Rh3Ni5 (I-4m2) | PET-OMat-S (machine-learned potential) | elastic constant C44 127.5 GPa | Poisson's ratio (Hill average) 0.298 | longitudinal speed of sound in a polycrystal 5.536 km/s | transverse speed of sound in a polycrystal 2.971 km/s | elastic Debye temperature 429.8 K
YIr2GeP (I4mm) | MACE-MPA-0 (machine-learned potential) | elastic constant C44 46.52 GPa | Poisson's ratio (Hill average) 0.325 | longitudinal speed of sound in a polycrystal 4.694 km/s | transverse speed of sound in a polycrystal 2.390 km/s | elastic Debye temperature 311.9 K
Fe4Ga3Ge (P4/mmm) | PET-OMat-S (machine-learned potential) | elastic constant C44 81.99 GPa | Poisson's ratio (Hill average) 0.327 | longitudinal speed of sound in a polycrystal 5.468 km/s | transverse speed of sound in a polycrystal 2.773 km/s | elastic Debye temperature 403.1 K
BaZn2As2 (P-3m1) | PET-OMAD-S (machine-learned potential) | elastic constant C44 24.41 GPa | Poisson's ratio (Hill average) 0.258 | longitudinal speed of sound in a polycrystal 3.945 km/s | transverse speed of sound in a polycrystal 2.253 km/s | elastic Debye temperature 260.2 K
Pb4CdSe2Te3 (R3m) | MACE-MPA-0 (machine-learned potential) | elastic constant C44 18.50 GPa | Poisson's ratio (Hill average) 0.348 | longitudinal speed of sound in a polycrystal 2.767 km/s | transverse speed of sound in a polycrystal 1.335 km/s | elastic Debye temperature 141.0 K
Ti3Si4C7 (R3m) | SevenNet-0 (machine-learned potential) | elastic constant C44 24.45 GPa | Poisson's ratio (Hill average) 0.380 | longitudinal speed of sound in a polycrystal 8.743 km/s | transverse speed of sound in a polycrystal 3.851 km/s | elastic Debye temperature 572.9 K
Ti3CrN4 (R-3m) | SevenNet-0 (machine-learned potential) | elastic constant C44 85.68 GPa | Poisson's ratio (Hill average) 0.367 | longitudinal speed of sound in a polycrystal 8.448 km/s | transverse speed of sound in a polycrystal 3.874 km/s | elastic Debye temperature 611.2 K
Ca2LiZn3Al4 (P-4m2) | MACE-MPA-0 (machine-learned potential) | elastic constant C44 33.13 GPa | Poisson's ratio (Hill average) 0.292 | longitudinal speed of sound in a polycrystal 4.963 km/s | transverse speed of sound in a polycrystal 2.690 km/s | elastic Debye temperature 330.0 K
CdPb4Te5 (I4/mmm) | GFN1-xTB (tight binding) | elastic constant C44 10.81 GPa | Poisson's ratio (Hill average) 0.319
Mg5RhCu (P4/mmm), on the lattice of Mg5RhAg | PET-OMAD-S (machine-learned potential) | elastic constant C44 32.72 GPa | Poisson's ratio (Hill average) 0.292 | longitudinal speed of sound in a polycrystal 4.732 km/s | transverse speed of sound in a polycrystal 2.563 km/s | elastic Debye temperature 316.9 K
InAl3Sb2As2 (R3m) | MACE-MPA-0 (machine-learned potential) | elastic constant C44 20.60 GPa | Poisson's ratio (Hill average) 0.306 | Vickers hardness (empirical estimate) 3.498 GPa | longitudinal speed of sound in a polycrystal 4.341 km/s | transverse speed of sound in a polycrystal 2.294 km/s | elastic Debye temperature 252.1 K
Ba2Au4GaGe3 (P-4m2) | MACE-MPA-0 (machine-learned potential) | elastic constant C44 33.11 GPa | Poisson's ratio (Hill average) 0.317 | longitudinal speed of sound in a polycrystal 3.292 km/s | transverse speed of sound in a polycrystal 1.704 km/s | elastic Debye temperature 198.1 K
FeCo2Ni9 (P4/mmm), at 4 GPa | EAM (force field) | elastic constant C44 128.6 GPa | Poisson's ratio (Hill average) 0.315 | longitudinal speed of sound in a polycrystal 5.758 km/s | transverse speed of sound in a polycrystal 2.994 km/s | elastic Debye temperature 451.9 K
GdRhGa (P-62m) | MACE-MPA-0 (machine-learned potential) | elastic constant C44 47.96 GPa | Poisson's ratio (Hill average) 0.342 | longitudinal speed of sound in a polycrystal 3.794 km/s | transverse speed of sound in a polycrystal 1.858 km/s | elastic Debye temperature 230.4 K
GaBAs2 (R3m) | PET-OMat-S (machine-learned potential) | elastic constant C44 46.10 GPa | Poisson's ratio (Hill average) 0.241 | Vickers hardness (empirical estimate) 7.915 GPa | longitudinal speed of sound in a polycrystal 5.471 km/s | transverse speed of sound in a polycrystal 3.196 km/s | elastic Debye temperature 398.0 K
MgHg2Zn2Se5 (R3m) | PET-OMat-S (machine-learned potential) | elastic constant C44 15.40 GPa | Poisson's ratio (Hill average) 0.334 | longitudinal speed of sound in a polycrystal 3.464 km/s | transverse speed of sound in a polycrystal 1.728 km/s | elastic Debye temperature 192.2 K